First-principles data

According to r²SCAN + transition-state theory with r²SCAN vibrations, the Hf vacancy on Hf/Si-terminated CuAl2-type Hf2Si(101) (ideal cut, lowest-energy termination) (remark: this method missed its lab check on pure metals' adatoms; may include the magnetism of the slab's underside; uses lower magnetic states in which it wasn't relaxed; this ideal face wouldn't be stable in equilibrium; the path runs obliquely to this direction) has a log10[Dd (cm²/s)] across [1̄1̄1] at T = 300 °C of -24.0, a common logarithm of the surface mass-transport product δD (cm³/s) across [1̄1̄1] in stoichiometric material at 100 °C of -51.4, a common logarithm of the surface mass-transport product δD (cm³/s) across [1̄1̄1] in stoichiometric material at 300 °C of -36.8 and a common logarithm of the surface mass-transport product δD (cm³/s) across [1̄1̄1] in stoichiometric material at 400 °C of -32.7. At the r²SCAN + transition-state theory with r²SCAN vibrations level, an Al-site vacancy in tetragonal Al₃Ta (space group I4/mmm) (D0₂₂ phase) (remark: this method missed its lab check on diffusion in compounds) shows a lg D of the defect itself, ⊥ c, 300 °C, D in cm² s⁻¹ of -11.8. At the r²SCAN + transition-state theory with r²SCAN vibrations level, interstitial Ru in Ru2Al3 (space group I4/mmm) (remark: this method missed its lab check on diffusion in compounds; a lower path may exist; uses lower magnetic states in which it wasn't relaxed) shows a lg D of the defect itself, ⊥ c, 300 °C, D in cm² s⁻¹ of -5.4. At the PBEsol + transition-state theory with r²SCAN vibrations level, Mo vacancy in Mo3Al (space group Pm-3n) (remark: the same calculation in r2SCAN missed its lab check on diffusion in compounds) shows a log10 Dd (Dd in cm²/s, diffusivity of the defect itself, T = 300 °C) of -16.1. According to PBEsol + transition-state theory with r²SCAN vibrations, Mo on Al's site paired with one Al vacancy in Al8Mo3 (space group C2/m) (cell with β = 101°) (remark: the same calculation in r2SCAN missed its lab check on diffusion in compounds; a lower path may exist) has a log10 Dd ∥ b (defect diffusivity in cm²/s, T = 300 °C) of -17.1. According to PBEsol + transition-state theory with r²SCAN vibrations, the Si adatom on the Lu/Si-terminated (001) surface of CrB-type LuSi (ideal bulk termination) (remark: the same calculation in r2SCAN missed its lab check on pure metals' adatoms; this ideal face wouldn't be stable in equilibrium) has a log10[Dd (cm²/s)] along [100] at T = 300 °C of -14.5. According to r²SCAN + transition-state theory with r²SCAN vibrations, the rhodium adatom on a (010)-oriented, Rh/Si-terminated surface of MnP-structure RhSi (ideal bulk termination) (remark: this method missed its lab check on pure metals' adatoms; a lower path may exist) has a log10[Dd (cm²/s)] across [100] at T = 300 °C of -21.5, a common logarithm of the surface mass-transport product δD (cm³/s) across [100] in stoichiometric material at 100 °C of -45.8, a common logarithm of the surface mass-transport product δD (cm³/s) across [100] in stoichiometric material at 300 °C of -32.7 and a common logarithm of the surface mass-transport product δD (cm³/s) across [100] in stoichiometric material at 400 °C of -29.1. According to RPBE + transition-state theory with r²SCAN vibrations, Al vacancy in ScAl (space group Pm-3m) (remark: the same calculation in r2SCAN missed its lab check on diffusion in compounds) has a log10 Dd (Dd in cm²/s, diffusivity of the defect itself, T = 300 °C) of -15.1. At the PBEsol + transition-state theory with r²SCAN vibrations level, a single Rh vacancy on Al-terminated RhAl(210) (CsCl type) (most stable termination, unreconstructed) (remark: the same calculation in r2SCAN missed its lab check on pure metals' adatoms) shows a log10[Dd (cm²/s)] along [001] at T = 300 °C of -18.1, a log₁₀ δD (surface mass transport, cm³/s, 100 °C, along [001], stoichiometric) of -47.7, a log₁₀ δD (surface mass transport, cm³/s, 300 °C, along [001], stoichiometric) of -34.2 and a log₁₀ δD (surface mass transport, cm³/s, 400 °C, along [001], stoichiometric) of -30.4. According to RPBE + transition-state theory with r²SCAN vibrations, interstitial Ni in orthorhombic Ni₅Al₃ (space group Cmmm) (a < b setting) (remark: the same calculation in r2SCAN missed its lab check on diffusion in compounds) has a log10(D_defect,c / cm² s⁻¹) at 300 °C of -5.7. At the r²SCAN + transition-state theory with r²SCAN vibrations level, a Si-site vacancy in orthorhombic TiSi₂ (space group Cmcm) (remark: this method missed its lab check on diffusion in compounds) shows a log10(D_defect,a / cm² s⁻¹) at 300 °C of -10.1. According to r²SCAN + transition-state theory with r²SCAN vibrations, the copper adatom on the aluminum/copper-terminated (100) face of CuAl (C2/m) (ideally cut slab, termination of lowest surface energy, bulk cell with β = 125°) (remark: this method missed its lab check on pure metals' adatoms; a lower path may exist; a lower form of the defect may exist; this ideal face wouldn't be stable in equilibrium) has a log10[Dd (cm²/s)] across [01̄0] at T = 300 °C of -11.1, a common logarithm of the surface mass-transport product δD (cm³/s) across [01̄0] in stoichiometric material at 100 °C of -35.7, a common logarithm of the surface mass-transport product δD (cm³/s) across [01̄0] in stoichiometric material at 300 °C of -26.0 and a common logarithm of the surface mass-transport product δD (cm³/s) across [01̄0] in stoichiometric material at 400 °C of -23.3. According to r²SCAN + transition-state theory with r²SCAN vibrations, the bcc Mo(110) surface vacancy (ideal bulk termination) (remark: this method missed its lab check on pure metals' adatoms) has a log10[Dd (cm²/s)] across [001] at T = 300 °C of -13.2, a decimal logarithm of the surface diffusion product δD_s in cm³/s at 100 °C, across [001] of -47.4, a decimal logarithm of the surface diffusion product δD_s in cm³/s at 300 °C, across [001] of -33.7 and a decimal logarithm of the surface diffusion product δD_s in cm³/s at 400 °C, across [001] of -29.9. At the r²SCAN + transition-state theory with r²SCAN vibrations level, a single vacancy at the (210) surface of face-centered cubic copper (ideal bulk termination) (remark: this method missed its lab check on pure metals' adatoms; this ideal face wouldn't be stable in equilibrium) shows a log10[Dd (cm²/s)] across [001] at T = 300 °C of -8.3. According to RPBE + transition-state theory with r²SCAN vibrations, interstitial Ni in orthorhombic Ni₂Si (space group Pnma) (remark: the same calculation in r2SCAN missed its lab check on diffusion in compounds) has a log10(D_defect,c / cm² s⁻¹) at 300 °C of -4.4. According to r²SCAN + transition-state theory with r²SCAN vibrations, an Al-site vacancy in trigonal Pd₂Al₃ (space group P3̄m1) (remark: this method missed its lab check on diffusion in compounds) has a log10(D_defect,c / cm² s⁻¹) at 300 °C of -11.1. According to r²SCAN + transition-state theory with r²SCAN vibrations, the Si vacancy on the Si-terminated (001) surface of I4/mmm Pt₂Si (most stable termination, unreconstructed) (remark: this method missed its lab check on pure metals' adatoms; this ideal face wouldn't be stable in equilibrium) has a log10[D_defect (cm²/s)] at T = 300 °C of -13.8. At the RPBE + transition-state theory with r²SCAN vibrations level, the Al adatom on the Al/Sc-terminated L1_2 Al₃Sc(211) surface (most stable termination, unreconstructed) (remark: the same calculation in r2SCAN missed its lab check on pure metals' adatoms) shows a log10[Dd (cm²/s)] across [011̄] at T = 300 °C of -12.1, a common logarithm of the surface mass-transport product δD (cm³/s) across [011̄] in stoichiometric material at 100 °C of -29.0, a common logarithm of the surface mass-transport product δD (cm³/s) across [011̄] in stoichiometric material at 300 °C of -21.9 and a common logarithm of the surface mass-transport product δD (cm³/s) across [011̄] in stoichiometric material at 400 °C of -19.9. At the r²SCAN + transition-state theory with r²SCAN vibrations level, a Si-site vacancy in cubic Mo₃Si (space group Pm3̄n) (remark: this method missed its lab check on diffusion in compounds; an unusually large prefactor, for which the harmonic approximation is untested) shows a log10 Dd (Dd in cm²/s, diffusivity of the defect itself, T = 300 °C) of -38.7. According to PBEsol + transition-state theory with r²SCAN vibrations, Al vacancy in NiAl (space group Pm-3m) (remark: the same calculation in r2SCAN missed its lab check on diffusion in compounds; its lowest form is Ni vacancy plus Ni on Al's site) has a log10 Dd (Dd in cm²/s, diffusivity of the defect itself, T = 300 °C) of -19.0. According to RPBE + transition-state theory with r²SCAN vibrations, Al on V's site paired with one V vacancy in Al3V (space group I4/mmm) (D022 structure) (remark: the same calculation in r2SCAN missed its lab check on diffusion in compounds; uses lower magnetic states in which it wasn't relaxed) has a lg D of the defect itself, ⊥ c, 300 °C, D in cm² s⁻¹ of -31.0. At the RPBE + transition-state theory with r²SCAN vibrations level, Al-Ti divacancy in Al2Ti (space group Cmmm) (with the a axis shorter than b) (remark: the same calculation in r2SCAN missed its lab check on diffusion in compounds; a lower path may exist) shows a log10(D_defect,a / cm² s⁻¹) at 300 °C of -14.0. According to RPBE + transition-state theory with r²SCAN vibrations, Al vacancy in Al3Y (space group P63/mmc) (remark: the same calculation in r2SCAN missed its lab check on diffusion in compounds) has a log10(D_defect,c / cm² s⁻¹) at 300 °C of -8.7. At the RPBE + transition-state theory with r²SCAN vibrations level, the Si adatom on Ni/Si-terminated fluorite NiSi2(331) (most stable termination, unreconstructed) (remark: the same calculation in r2SCAN missed its lab check on pure metals' adatoms; this ideal face wouldn't be stable in equilibrium) shows a log10[Dd (cm²/s)] along [1̄10] at T = 300 °C of -8.1.